Calculated properties

Compound & Space group & Case & Functional & Remark & Result \\
\hline
one Co adatom at the triangular-microfaceted B step of the Mg(0001) surface & - & - & RPBE & the same calculation in r2SCAN+rVV10 missed its lab check on barriers; the adatom is metastable, as it's lower once it enters or rearranges the surface & hopping activation energy on the upper side of the step, on the terrace 0.024 eV; step-edge diffusion barrier (hopping along the step's foot) 0.242 eV; energy barrier for an adatom at the upper step edge to hop down to the lower terrace 0.412 eV; Ehrlich-Schwoebel (ES) barrier, hopping mechanism, as descent saddle minus terrace saddle 0.287 eV; downhill exchange barrier at the step, from the upper edge 0.000 eV; Schwoebel barrier for exchange at the step edge (descent saddle less terrace saddle) -0.125 eV \\
amorphous phase of Zr₂Al₂O₇ & - & one Ne atom, at one cell's lowest site, centred 2.26 Å from the nearest atom of the undisturbed glass, closest contact Ne to O 2.45 Å & PBE0-D3(BJ) on r2SCAN+rVV10 geometries & not checked against measurements; a learned potential made the glass & solution energy (relative to the free gas, negative if bound) 0.43 eV \\
YAG (Y₃Al₅O₁₂) & Ia-3d, No. 230 & substitutional silver impurity at the yttrium site (AgY) & DD-RSH-CAM & the carriers may be the host's own; a charge may not be stable; a further charge may be stable & upper limit of the stable charge-state range 2 e \\
C substituting for Si near the SiO₂/4H-SiC interfaces on the (0001) and (000-1) faces, model 3 & - & 0.8 Å into the 4H-SiC from interface 1, the Si face, (0001), of 4H-SiC against SiO2, at a site bonded to 3 C + 1 O, Fermi level at the VBM of 4H-SiC, against graphite and Si & HISS & one site in one model; its rebonding leaves an atom further out short of a bond; not checked against measurements & formation energy of the defect with charge q = +2 4.84 eV \\
substitutional N on an O site near the amorphous HfO₂/amorphous InGaZn₄O₇ interface & - & 5.5 Å into the amorphous HfO2 from interface 2, at a site bonded to 4 Hf & TASK & one site in one model; shallow levels aren't counted; includes a wider rearrangement of the stack; a more oxidized form may be more stable & equilibrium trap charge state with EF at Ev of a-InGaZn₄O₇ 5 e; equilibrium defect charge in the n-type limit, EF = EC of amorphous InGaZn₄O₇ -1 e \\
a Ga vacancy near the interface of SiO2 on the polar faces of Al0.25Ga0.75N & - & 3.2 Å into the Al0.25Ga0.75N from interface 1, the metal face, (0001), of Al0.25Ga0.75N against SiO2, at a site bonded to 4 N & HISS & one site in one model; not converged with the cell's size; the same calculation in HSE06 missed its lab check & U_eff (q = -2) 1.00 eV \\
ordered Hf₀.₅Zr₀.₅O₂ & Pc, No. 7 & hydrogen–tungsten complex (Hᵢ–W_Hf), polar orthorhombic phase, Hf and Zr in alternate (001) planes, charge -1, C1 symmetry, local vibrational mode: the 3rd highest of 3 & r²SCAN & - & harmonic vibrational frequency 942 1/cm \\
protonolysis reaction WBr₄I(g) + HI(g) → WBr₃I₂(g) + HBr(g) & - & - & ωB97X-D3(BJ) & - & Δ‡S at 298 K and 1 bar (doublet PES, referenced to separated reactants) -158.3 J/(mol K); ΔZPVE from the separated reactants to the doublet TS -2.9 kJ/mol \\
zinc blende ZnO with Mn on 4.17% of the cation sites & - & stress-free, one quasi-random Zn46Mn2O48 cell & LDA & not checked against measurements & unit-cell edge length a 4.496 Å \\
amorphous GaZnO_x (Ga/Zn = 1/2) & - & O atom (bonded to 2 Ga and 2 Zn; 3.40 Å from the defect) at interstitial H (charge +1; as a hydroxyl; nearest metals Ga at 2.5 Å, Zn at 2.6 Å, Zn at 2.7 Å, Ga at 2.8 Å and Zn at 3.0 Å) & HSE06 on r2SCAN geometries & such values missed their lab check; a learned potential made the glass; includes a lasting rearrangement of the glass & C_Q(¹⁷O) 3.27 MHz \\
nitrogen dangling bond with three Ga neighbours plus an added H atom, near the interface of a HfO₂ on GaN(0001) stack & - & 1.3 Å into the GaN from interface 2, the N face, (000-1), of GaN against HfO2 & r²SCAN & one site in one model; a lower structure may be missing; not checked against measurements & binding energy of H referenced to interstitial H (5.1 Å into GaN), Fermi energy at the VBM of GaN, positive = bound 1.54 eV; ΔEb (positive if bound) with respect to H_i 5.1 Å deep in the GaN, EF at midgap(GaN) 2.17 eV; binding energy (positive if bound) relative to interstitial H 5.1 Å into the GaN, Fermi level at the CBM of GaN 2.17 eV \\
clean β-Si₃N₄ (0001) surface after reconstruction & - & one impact of a neutral 5 eV H atom, incident along the normal, aimed at a point 0.1 Å from the highest Si atom, on a line that passes 0.10 Å from Si 0.6 Å below the top and 1.66 Å from N at the top, slab at 0 K, at the moment of the greatest force on the projectile & r2SCAN+rVV10 on r2SCAN geometries & not checked against measurements; one trajectory, not a mean & potential energy relative to the slab at rest and the projectile at infinity 4.83 eV \\
reaction AlH3(N(CH3)3)* → AlH2(N(CH3)3)* + H* on Al/Sc-terminated Al3Sc(111) precovered with 3.4 N(CH3)2 per nm² & - & 1.16 nm² cell & optB88-vdW//rev-vdW-DF2 & the same calculation in rev-vdW-DF2 missed its lab check on clean surfaces' barriers; the layer rearranges into a higher form than its reference, and a lower one may exist; an adsorbed state may be short-lived & barrier height from the adsorbed reactant to the transition state 0.11 eV \\
IrH(PF₃)₄* → IrH(PF₃)₃* + PF₃* on Ir(111) precovered with 5.0 O atoms/nm² & - & 1.61 nm² cell & harmonic transition-state theory on optB88-vdW//rev-vdW-DF2 & the same calculation in rev-vdW-DF2 missed its lab check on clean surfaces' barriers; the saddle is mainly another motion than the bond's breaking; may be too fast, as any rise to the separated fragments isn't counted & 200 °C forward rate constant, log10(k/s⁻¹) 2.0; 300 °C forward rate constant, log10(k/s⁻¹) 3.6; 400 °C forward rate constant, log10(k/s⁻¹) 4.8 \\
amorphous In-Zn oxide (In:Zn = 2:1) & - & Zn atom (bonded to 4 O; 3.97 Å from the defect) at an O vacancy holding one H (charge -1; as H on metal; the missing O was bonded to 3 In; nearest metals In at 1.7 Å, In at 2.3 Å, In at 2.5 Å, In at 3.0 Å and In at 3.0 Å) & r²SCAN & not checked against measurements; a learned potential made the glass; the structure isn't a minimum in HSE06; it may ionize in a larger cell; metals trap two of the electrons, and in HSE06 such forms are almost never as stable as charge +1; without the cell's charged background, about 0.2 eV higher per unit of positive charge; with the core hole its sign may differ & Zn 1s binding energy shift in the initial-state approximation, relative to the Zn mean in the pristine film -0.05 eV; ΔEB(Zn 1s, initial state) with respect to the same site in the defect-free cell 0.07 eV \\
bare hexagonal La2O3(0001) & - & O atom (bonded to H and C, and to La of the surface; donating an H bond to O) of intact adsorbed MeOH, coverage 0.83 per nm² & r2SCAN ΔSCF on r2SCAN+rVV10 geometries & not checked against measurements; at best metastable, as a reacted form is lower & initial-state part of the O 1s shift (relative to O bonded to H and C in gaseous MeOH) -0.04 eV \\